Simulation summary

Q: What does DD-RSH-CAM give for Mg substituting for Ta in orthorhombic tantalum(V) nitride (8f Wyckoff site, 6 N neighbours, mean distance 2.09 Å) (remark: this charge state isn't settled)?
A: The nearest-neighbour Mg–N distance, charge state +1 is 2.05 Å, the Δr(Mg) from the lattice site, q = +1 is 0.22 Å, the nearest-neighbour Mg–N distance, charge state 0 is 2.05 Å, the Δr(Mg) from the lattice site, q = 0 is 0.21 Å, the nearest-neighbour Mg–N distance, charge state -3 is 2.06 Å and the Δr(Mg) from the lattice site, q = -3 is 0.04 Å.

Task: estimate the r²SCAN result for Mg in an interstitial position in β-silicon nitride.
Answer: nearest-neighbour Mg–N distance, charge state 0 2.06 Å

Task: estimate the r²SCAN result for Mg in an interstitial position in ordered Ga0.125Al0.875N (Cm, #8) (ordered phase of the alloy) (remark: this charge state isn't settled).
Answer: nearest-neighbour Mg–N distance, charge state +2 2.01 Å, nearest-neighbour Mg–N distance, charge state +1 2.02 Å, nearest-neighbour Mg–N distance, charge state 0 2.06 Å, nearest-neighbour Mg–N distance, charge state -1 1.98 Å and nearest-neighbour Mg–N distance, charge state -2 2.05 Å

Task: estimate the HSE06 result for Mg substituting for Sc in ordered Sc0.125Al0.875N (Cm, #8) (ordered phase of the alloy).
Answer: nearest-neighbour Mg–N distance, charge state 0 1.98 Å, Δr(Mg) from the lattice site, q = 0 0.04 Å, nearest-neighbour Mg–N distance, charge state -1 2.01 Å and Δr(Mg) from the lattice site, q = -1 0.03 Å

Task: estimate the DD-RSH-CAM result for Mg on In's site in InAl7N8 (Cm) (an ordered alloy).
Answer: nearest-neighbour Mg–N distance, charge state 0 1.98 Å, Δr(Mg) from the lattice site, q = 0 0.07 Å, nearest-neighbour Mg–N distance, charge state -1 2.01 Å and Δr(Mg) from the lattice site, q = -1 0.02 Å

Q: What does DD-RSH-CAM give for Mg substituting for Al in Al7BN8 (Cm, #8) (chemically ordered alloy, 4b site, 4 N neighbors, mean bond length 1.90 Å)?
A: The nearest-neighbour Mg–N distance, charge state -1 is 1.98 Å and the Δr(Mg) from the lattice site, q = -1 is 0.02 Å.

Q: What does HSE06 give for Mg in an interstitial position in wurtzite gallium nitride (P63mc, #186)?
A: The nearest-neighbour Mg–N distance, charge state +2 is 2.03 Å.